DFT results

| compound | space group | system | method | remark | result |
|---|---|---|---|---|---|
| LiBa2ReN4 | P21/m | Mn on Li's site, in the growth that favours it most | r2SCAN with HSE06 band edges | further charges may be stable | formation energy with Fermi level at valence band top (charge 0) 0.57 eV |
| trigonal GaInAg2O4 | P-3m1 | Ag antisite on the In site, Δμ from equilibrium with the host's decomposition products | r2SCAN with HSE06 band edges | - | formation energy with Fermi level at valence band top (charge +2) 0.14 eV; formation energy with Fermi level at valence band top (charge +1) 0.48 eV |
| monoclinic Hf(HPO4)2·H2O | P2_1/c | H vacancy defect, 4e site, x = 0.33, y = 0.77, z = 0.33, in the growth limit that most favours the defect | r2SCAN+rVV10 with HSE06 band edges | - | formation energy with Fermi level at valence band top (charge +2) -0.58 eV; formation energy with Fermi level at valence band top (charge 0) 1.28 eV; formation energy with Fermi level at valence band top (charge -1) 3.62 eV |
| monoclinic Hf3Sr2O8 | C2/m | Sr antisite on the Hf site, 4h position, fractional coordinates 0, 0.26, 0.5, optimal growth conditions for forming this defect | r2SCAN with HSE06 band edges | - | formation energy with Fermi level at valence band top (charge -1) 5.45 eV; formation energy with Fermi level at valence band top (charge -2) 7.13 eV |
| Nd2Ti2O5S2 | I4/mmm | interstitial H, in the growth that favours it most | r2SCAN with HSE06 band edges | - | formation energy with Fermi level at valence band top (charge +1) -0.19 eV |
| hexagonal Tb3WO9B | P6_3 | Tb antisite on the W site, in the growth regime where the defect forms most readily | r2SCAN with HSE06 band edges | - | formation energy with Fermi level at valence band top (charge 0) 5.73 eV; formation energy with Fermi level at valence band top (charge -1) 7.32 eV; formation energy with Fermi level at valence band top (charge -2) 9.03 eV; formation energy with Fermi level at valence band top (charge -3) 11.05 eV |
| SnS2 | Fd-3m | P on S's site, in the growth that favours it most | r2SCAN with HSE06 band edges | further charges may be stable | formation energy with Fermi level at valence band top (charge +3) -1.60 eV |
| orthorhombic Ag2ZrSe2O6F2 | Cmce | vanadium incorporated on the Zr sublattice, Δμ from equilibrium with the host's decomposition products | r2SCAN with HSE06 band edges | - | formation energy with Fermi level at valence band top (charge +1) 0.96 eV; formation energy with Fermi level at valence band top (charge 0) 1.71 eV; formation energy with Fermi level at valence band top (charge -1) 3.29 eV; formation energy with Fermi level at valence band top (charge -2) 7.06 eV; formation energy with Fermi level at valence band top (charge -3) 11.59 eV |
| Be4Te3Se | P-4m2 | interstitial Te, in the growth that favours it most | r2SCAN with HSE06 band edges | - | formation energy with Fermi level at valence band top (charge 0) 2.97 eV; formation energy with Fermi level at valence band top (charge -2) 7.24 eV |
| rhombohedral Ag3NSeO3 | R3c | O antisite on the N site, Δμ from equilibrium with the host's decomposition products | r2SCAN with HSE06 band edges | further charges may be stable; Its formation energy is below zero at every Fermi level, so either the crystal takes up this defect in bulk, or a competing phase that would limit it isn't listed | formation energy with Fermi level at valence band top (charge -1) 0.46 eV |
| tetragonal NbGaSr2O6 | I4/m | Ga antisite on the Nb site, in the growth regime where the defect forms most readily | r2SCAN with HSE06 band edges | - | formation energy with Fermi level at valence band top (charge -1) 3.73 eV; formation energy with Fermi level at valence band top (charge -2) 4.90 eV |
| γ-Ge3N4 | Fd-3m | interstitial N, in equilibrium with the phases into which the crystal would decompose | r2SCAN with HSE06 band edges | further charges may be stable | formation energy with Fermi level at valence band top (charge +3) 1.44 eV; formation energy with Fermi level at valence band top (charge +2) 2.38 eV; formation energy with Fermi level at valence band top (charge -1) 7.44 eV |
| cristobalite-type germania | P4_12_12 | Cr incorporated on the Ge sublattice, in the growth regime where the defect forms most readily | r2SCAN with HSE06 band edges | - | formation energy with Fermi level at valence band top (charge +1) -1.26 eV; formation energy with Fermi level at valence band top (charge 0) 1.17 eV |
| tetragonal ordered Mg0.25Cd0.75Te | I-42m | Gd incorporated on the Cd sublattice, Wyckoff position 4d (0, 0.5, 0.25), growth conditions most favorable for the defect | r2SCAN+rVV10 with HSE06 band edges | - | formation energy with Fermi level at valence band top (charge +1) -0.03 eV; formation energy with Fermi level at valence band top (charge 0) 1.96 eV |
| AuOF | R-3 | F on O's site, in equilibrium with the phases into which the crystal would decompose | r2SCAN with HSE06 band edges | - | formation energy with Fermi level at valence band top (charge +1) -0.45 eV |
| tetragonal VZnAgO4 | I-4 | Co incorporated on the Zn sublattice, Δμ from equilibrium with the host's decomposition products | r2SCAN with HSE06 band edges | further charges may be stable | formation energy with Fermi level at valence band top (charge +2) -0.56 eV; formation energy with Fermi level at valence band top (charge +1) -0.29 eV; formation energy with Fermi level at valence band top (charge 0) 1.02 eV |
| triclinic BiBa2O4 | P1 | Cl incorporated on the O sublattice, 1a site (0.63, 0.63, 0.18), most favorable growth conditions for the defect | r2SCAN with HSE06 band edges | - | formation energy with Fermi level at valence band top (charge +1) 1.19 eV |
| monoclinic indium antimonate | P2_1/c | Cl incorporated on the O sublattice, 4e site, x = 0.17, y = 0.17, z = 0.37, in the growth limit that most favours the defect | r2SCAN with HSE06 band edges | further charges may be stable | formation energy with Fermi level at valence band top (charge +1) -0.35 eV |
| triclinic silver ditungstate | P-1 | Cd incorporated on the Ag sublattice, chemical potentials from equilibrium with the compound's decomposition products, position 2i, (x, y, z) = (0.22, 0.21, 0.25) | r2SCAN with HSE06 band edges | - | formation energy with Fermi level at valence band top (charge +1) -0.47 eV |
| RbYS2 | R-3m | Gd on Y's site, in the growth that favours it most | r2SCAN+rVV10 with HSE06 band edges | - | formation energy with Fermi level at valence band top (charge 0) 0.05 eV |
| pyrochlore calcium pyroniobate | - | O vacancy defect, 8a site (0.12, 0.12, 0.12), most favorable growth conditions for the defect | r2SCAN with HSE06 band edges | further charges may be stable; The perfect crystal gains by a distortion that a defect or a carrier set off in another calculation, so it is probably unstable at 0 K, and these numbers are for the undistorted form | formation energy with Fermi level at valence band top (charge +1) -0.71 eV; formation energy with Fermi level at valence band top (charge 0) 1.64 eV |
| rhombohedral barium fluorosilicate | R-3m | Al incorporated on the Si sublattice, in the growth regime where the defect forms most readily | r2SCAN with HSE06 band edges | further charges may be stable | formation energy with Fermi level at valence band top (charge 0) 0.68 eV; formation energy with Fermi level at valence band top (charge -1) 3.24 eV |
| tetragonal ordered Sr0.5Ca0.5O | I4_1/amd | Gd incorporated on the Ca sublattice, in the growth regime where the defect forms most readily | r2SCAN with HSE06 band edges | further charges may be stable | formation energy with Fermi level at valence band top (charge +1) -4.15 eV; formation energy with Fermi level at valence band top (charge 0) 0.85 eV |
| SrSn3S4 | Pm | Gd on Sn's site, site 1a at 0.21 0 0.51, in the growth that favours it most | r2SCAN+rVV10 with HSE06 band edges | further charges may be stable | formation energy with Fermi level at valence band top (charge +1) 0.25 eV; formation energy with Fermi level at valence band top (charge 0) 1.32 eV |
| andalusite (Al2SiO5) | - | N incorporated on the O sublattice, 4g site at (0.42, 0.64, 0), under growth conditions most favorable to the defect | r2SCAN with HSE06 band edges | - | formation energy with Fermi level at valence band top (charge +2) 0.55 eV |
| La2MgZnTe5 | Cmc21 | Mn on Mg's site, in the growth that favours it most | r2SCAN+rVV10 with HSE06 band edges | - | formation energy with Fermi level at valence band top (charge 0) 0.06 eV |
| Ba4MgSi2N6 | Fddd | Nd on Ba's site, site 16g at 0.12 0.12 0.29, in the growth that favours it most | r2SCAN with HSE06 band edges | further charges may be stable | formation energy with Fermi level at valence band top (charge +1) -1.24 eV; formation energy with Fermi level at valence band top (charge 0) 1.29 eV |
| CuPt-ordered GaAlAs2 | R3m | Mn on Ga's site, in the growth that favours it most | r2SCAN with HSE06 band edges | further charges may be stable | formation energy with Fermi level at valence band top (charge 0) 1.19 eV |
| triclinic C18H12Lu2O14 | P-1 | Cl incorporated on the O sublattice, chemical potentials from equilibrium with the compound's decomposition products, position 2i, (x, y, z) = (0.36, 0.55, 0.33) | r2SCAN+rVV10 with HSE06 band edges | further charges may be stable | formation energy with Fermi level at valence band top (charge +1) -0.64 eV |
| orthorhombic SnAg2BaSe4 | I222 | Ag antisite on the Ba site, in the growth regime where the defect forms most readily | r2SCAN+rVV10 with HSE06 band edges | - | formation energy with Fermi level at valence band top (charge -3) 2.55 eV |
| triclinic W2La2O9 | P-1 | W antisite on the La site, 2i site at (0.12, 0.41, 0.27), under the growth conditions most favorable for the defect | r2SCAN with HSE06 band edges | - | formation energy with Fermi level at valence band top (charge +3) -7.43 eV; formation energy with Fermi level at valence band top (charge +2) -4.06 eV; formation energy with Fermi level at valence band top (charge -1) 7.62 eV; formation energy with Fermi level at valence band top (charge -2) 11.61 eV; formation energy with Fermi level at valence band top (charge -3) 16.20 eV |
| BaW2TeO9 | P21 | Te on W's site, site 2a at 0.28 0.52 0.26, in the growth that favours it most | r2SCAN with HSE06 band edges | - | formation energy with Fermi level at valence band top (charge +1) -0.57 eV; formation energy with Fermi level at valence band top (charge 0) 0.78 eV; formation energy with Fermi level at valence band top (charge -1) 4.35 eV; formation energy with Fermi level at valence band top (charge -2) 7.16 eV |